First-principles data

Zr₂NiBi [P2₁/m, no. 11]; DFT-r2SCAN; absolute value of the spin moment μ_S at the Ni site (SOC included) 0.31 μ_B
HfV₄B₂ [Cmmm, no. 65]; DFT-r2SCAN; absolute value of the spin moment μ_S at the V site (SOC included) 0.30 μ_B
TlMnGeSe3 [P21/m]; r2SCAN+rVV10; absolute value of the spin moment μ_S at the Mn site (SOC included) 3.94 μ_B
Eu₂H₃I [P3̄m1, no. 164]; DFT-r2SCAN; absolute value of the spin moment μ_S at the Eu site (SOC included) 6.64 μ_B; net spin magnetisation including spin-orbit coupling 13.96 μB per formula unit
Tl₃CeBi₂Se₆ [C2/m, no. 12]; r2SCAN+rVV10; absolute value of the spin moment μ_S at the Ce site (SOC included) 0.97 μ_B; net spin magnetisation including spin-orbit coupling 0.94 μB per formula unit
Heusler Ni₂MnSn; DFT-r2SCAN; absolute value of the spin moment μ_S at the Ni site (SOC included) 0.31 μ_B; absolute value of the spin moment μ_S at the Mn site (SOC included) 3.85 μ_B; net spin magnetisation including spin-orbit coupling 4.46 μB per formula unit
K₂PuCl₄F₂ [P1̄, no. 2]; r2SCAN+U; absolute value of the spin moment μ_S at the Pu site (SOC included) 3.32 μ_B; net spin magnetisation including spin-orbit coupling 3.86 μB per formula unit
Hf₂VNi₂Pd₂As₄ [Pm, no. 6]; DFT-r2SCAN; absolute value of the spin moment μ_S at the V site (SOC included) 1.69 μ_B
ZrCoPtZn [F4̄3m, no. 216]; DFT-r2SCAN; absolute value of the spin moment μ_S at the Co site (SOC included) 1.62 μ_B
Ba₃U₂VS₉ [P3̄m1, no. 164]; r2SCAN+rVV10; absolute value of the spin moment μ_S at the U site (SOC included) 1.17 μ_B; absolute value of the spin moment μ_S at the V site (SOC included) 1.96 μ_B
AgAmBr₆ [C2/m, no. 12]; r2SCAN+rVV10; absolute value of the spin moment μ_S at the Ag site (SOC included) 0.30 μ_B; absolute value of the spin moment μ_S at the Am site (SOC included) 5.19 μ_B; absolute value of the spin moment μ_S at the Br site (SOC included) 0.16 μ_B
MnIn₂TeO₈ [Cmmm, no. 65]; r2SCAN+U; absolute value of the spin moment μ_S at the Mn site (SOC included) 2.64 μ_B
K₂Ni₂PuS₄ [C2/m, no. 12]; DFT-r2SCAN; absolute value of the spin moment μ_S at the Ni site (SOC included) 1.03 μ_B; absolute value of the spin moment μ_S at the Pu site (SOC included) 4.23 μ_B; absolute value of the spin moment μ_S at the S site (SOC included) 0.12 μ_B
Pa2S3 [Pnma]; DFT-r2SCAN; absolute value of the spin moment μ_S at the Pa site (SOC included) 0.77 μ_B
Cm [Fm-3m]; DFT-r2SCAN; absolute local spin moment on curium including SOC 7.10 μ_B
Rb₂UTaO₆ [Fm3̄m, no. 225]; r2SCAN+U; absolute value of the spin moment μ_S at the U site (SOC included) 0.85 μ_B